Calculated properties

LAK on r2SCAN geometries run on InGaZnO4 in a low-density amorphous state at 5.53 g/cm³, O atom (bonded to 2 In, 1 Ga and 1 Zn; 2.79 Å from the defect) at interstitial H (charge -1; as H on metal; nearest metals Zn at 1.6 Å, Zn at 2.0 Å, Zn at 2.6 Å, Ga at 3.1 Å and Ga at 3.2 Å) (remark: such values missed their lab check; a learned potential made the glass; usually not the lowest form at this charge) finished: ¹⁷O C_Q = 1.74 MHz